Computed values

- V3Co5 (space group Cmmm): r2SCAN meta-GGA 450 nm reflectance 64 %, 550 nm reflectance 60 %, 633 nm reflectance 60 %, 650 nm reflectance 60 %
- NaBaEuSi3O9 (space group P212121): r2SCAN meta-GGA volume magnetization μ_0M 0.34 T